[rev-vdW-DF2//r2SCAN+rVV10] otherwise clean AlN(10-10), reaction Mg(C5H5)2(g) + NH2* → NH(MgC5H5)* + C5H6(g) (exchange with a surface group; the two bonds swap partners) at a surface Al atom, a neighbouring N bears H, 1.23 nm² cell (remark: not checked against measurements; a higher saddle may lie on the way; a lower path may exist; crowded by its periodic images): transition-state energy (relative to the separated reactants) = -0.34 eV, reverse barrier (from the adsorbed products) = 0.11 eV
[ωB97M-V//r2SCAN+rVV10] (-111) surface of β-ZrF4, ligand transfer F* + In(CH3)3 → CH3* + InF(CH3)2, which hands CH3 to a top Zr atom (originally bonded to 6 F), 1.80 nm² surface cell (remark: r2SCAN+rVV10 missed its lab check on barriers; a higher saddle may lie on the way; a lower path may exist; the barrier may be largely the molecule's release from another site; the saddle may be that of another motion): transition-state energy (relative to the separated reactants) = -0.27 eV, reverse barrier (from the adsorbed products) = 0.68 eV, overall barrier (largest rise from any state to a later one, desorption included) = 2.15 eV